Computed values

[r2SCAN meta-GGA] interstitial H in a-InGaZnO₄ at a reduced density of 5.24 g/cm³, 168-atom supercell, sample 3 (remark: a learned potential made the glass; not checked against measurements): mean energy over all O sites, relative to the most stable form found (charge +1) = 0.94 eV, standard deviation of the energy over all O sites (charge +1) = 0.44 eV